Computed values

Q: What does r²SCAN give for L21 Co₂TaGa?
A: The formation energy of the most stable exchange antisite pair is 2.09 eV.

Task: estimate the r²SCAN result for Ca₅SeS₄ [I4/mmm].
Answer: incompressibility 59 GPa

Task: estimate the r²SCAN result for Sr3Pt2Zn [Pnma].
Answer: atomic volume 27.9 Å3/atom

Q: What does BEEF-vdW give for SrMg₈Ga₄ [I4/mmm]?
A: The atomic volume is 22.3 Å3/atom.

Q: What does r2SCAN+rVV10, against HSE06's band edges give for interstitial H in Ca4As3 [Pbam]?
A: The depth of the deepest CTL from the closest band edge is 0.44 eV, the depth of the donor charge transition level from the CBM is 0.44 eV, the energy of the defect's acceptor level (E_VBM = 0) is 0.84 eV and the formation energy of interstitial H⁺ with the Fermi level at the valence band maximum is 0.30 eV.

Task: estimate the r2SCAN+U result for Ba₂Cr₂Ti₄O₁₃ [C2/m].
Answer: rigidity modulus 75 GPa and E 192 GPa

Q: What does r²SCAN give for a (101̄0)-oriented surface of Sc₃Zr₂Si₃ [P6₃/mcm]?
A: The surface energy is 1.67 J m⁻².

Q: What does r²SCAN give for Zn₇FeTa₈O₂₈ [P1] (remark: the magnetic order is undecided)?
A: The magnetic moment is 0.09 μB/atom.

Q: What does HSE06+D3 give for Cu2MgGeTe3S [Cm]?
A: The magnetic moment is 0.00 μB/atom.

Q: What does r²SCAN give for Y₂Ni₃Rh [R3̄m]?
A: The atomic volume is 15.7 Å3/atom.

Q: What does r²SCAN give for GdThBi₂ [R3̄m]?
A: The incompressibility is 65 GPa.

Q: What does r²SCAN give for Hf₃B₂ [P4/mbm]?
A: The maximum atomic magnetic moment μ_max is 0.12 Bohr magnetons, the μ0M is 0.07 T and the abs(P(EF)) is 11 %.

Q: What does r²SCAN give for a (100)-oriented surface of Mg₄₀Zn₇GeN₃₂ [Imm2]?
A: The surface energy is 1.17 J m⁻².

Task: estimate the r²SCAN result for a neutral O vacancy (VO) in m-Li₂ZrO₃ (O-rich).
Answer: E_form 7.13 eV

Q: What does GGA-PBEsol give for SrPdF₄ [I4/mcm]?
A: The magnetic moment is 0.00 μB/atom.

Task: estimate the r²SCAN result for BiScO₄ [P4̄2₁m].
Answer: E_f -2.12 eV/atom

Task: estimate the DD-r2SCANH with spin-orbit coupling result for Cu2HfSe3 [C2/m].
Answer: smallest vertical gap relative to the band gap Eg, both from DD-r2SCANH 0.19 eV

Task: estimate the r²SCAN result for a (211)-oriented surface of WN₂ [Fd3̄m] (remark: may be polar).
Answer: surface energy 1.43 J m⁻²

Task: estimate the HSE06 with spin-orbit coupling where it matters, averaged at 300 K, over all directions result for Ga₇AlAs₈ [F4̄3m].
Answer: average effective mass of holes with the HSE06 hybrid functional 0.41 m_0

Task: estimate the derived from r2SCAN, and from the RPA on the lowest face (on RPBE's orbitals, with r2SCAN's relaxation) result for LiBeAs [P4/nmm].
Answer: Griffith fracture toughness (RPA) 0.292 MPa √m

Q: What does r²SCAN give for a neutral Ga vacancy in YRuGa3 [Pm-3m] (Ga-rich)?
A: The E_form is 1.35 eV.

Q: What does r²SCAN give for Ca₃In₂As₄ [Pnnm]?
A: The E_f is -1.04 eV/atom.

Q: What does r²SCAN give for Fe at an interstitial site (Feᵢ) in Ca₂ScO₃ [Immm]?
A: The volume change on inserting one Fe atom is 24.0 Å^3 and the change in the cell's net magnetic moment due to a single iron interstitial is 0.00 Bohr magnetons.

Q: What does r²SCAN give for a dilute Re solute in HfZr3N4 [R-3m]?
A: The dilute heat of solution of Re is 2.01 eV, the solution energy of Re at the solubility limit is 2.01 eV and the change in supercell volume due to one Re atom is -3.4 Å^3.